| formula | space group | case | functional | remark | result |
|---|---|---|---|---|---|
| BeCdSi2N4 | #31 | - | HSE06 | - | calculated minimum direct energy gap 4.19 eV; calculated energy gap including spin-orbit interaction 4.16 eV |
| TlBaPrSc2Se2S4 | Cc | - | HSE06 | 4f levels left out | calculated VBM–CBM gap 2.2 eV |
| VCoCa2O6 | #14 | - | r2SCAN+U | - | mean atomic volume 10 Å³/atom |
| LuOSe | #12 | temperature: 300 | r2SCAN | - | phonon thermal conductivity along the c axis at room temperature from r2SCAN Boltzmann transport calculations 7.53 W/m-K; κL(isotopically pure)/κL(natural) − 1 (r2SCAN, 300 K) 2.2 % |
| Rb3Au3Zn4 | P-3m1 | spin-orbit: if heavy | Ziman's formula (on r2SCAN's electron-phonon coupling, with PBEsol's spin-orbit correction) | - | temperature coefficient of the phonon-limited resistivity at room temperature (r2SCAN, with any spin-orbit correction) 0.343 % per K |
| Sn4ZnCu3Lu4 | #156 | - | phonons alone in r2SCAN, at 300 K | - | mean free path of conduction electrons at room temperature with the r2SCAN meta-GGA 10.8 nm |
| SnBa2 | #62 | (111) face | r2SCAN+rVV10 | - | γ_surf 0.6 J/m^2 |
| TaScCa2O6 | #11 | - | r2SCAN | - | ε(0) 42 |
| AuCu4Tb | #216 | - | r2SCAN | 4f moments left out | total magnetic moment per atom 0.0 Bohr magnetons per atom |
| Ca3As2O6 | #14 | - | G0W0 with spin-orbit coupling | - | calculated VBM–CBM gap 6.0 eV |
| RhLi4H4 | #87 | - | r2SCAN | - | energy above the convex hull of competing phases -14 meV per atom; D(EF) 0.13 per eV per atom |
| Ti8CN7 | #225 | - | anisotropic Eliashberg theory in r2SCAN | - | r2SCAN superconducting critical temperature from the anisotropic Eliashberg equations with any spin–orbit coupling (SOC) correction applied 7.8 K |